First-principles data

[r²SCAN+rVV10] porous organosilicate glass (SiCOH) with a CH3:Si ratio of 2:3 (Si27C18O45H54 model), reaction Si-O + HCl → Si-Cl + H-O of one molecule with one Si-O bond, in the TS for cleavage of one 1.64 Å bond selected for a low saddle-point energy, between the attacked Si (bonded to 3 O, 1 C) and the leaving O (bonded to 2 Si, bond angle 133°) (remark: the glass is a bond-switching model; a higher saddle may lie on the way): atoms-in-molecules (AIM) charge on the Si undergoing attack = 3.07 e, Bader charge on the leaving O atom = -1.56 e, q_Bader(Cl of the molecule) = -0.75 e, net Bader charge on the transferring H = 0.68 e
[r²SCAN+rVV10] free-standing (101) slab of polar orthorhombic (Pca21) HfO2 with 4 cation layers, polarization along c, 1 OH⁻ adsorbed on the positive surface and 1 H⁺ on the negative surface per 36 Å² cell (remark: not checked against measurements): cation Bader charge averaged over cation layer 1 (layer 1 at the positive polar face) = 2.60 e, cation Bader charge averaged over cation layer 2 (layer 1 at the positive polar face) = 2.65 e, cation Bader charge averaged over cation layer 3 (layer 1 at the positive polar face) = 2.66 e, cation Bader charge averaged over cation layer 4 (layer 1 at the positive polar face) = 2.60 e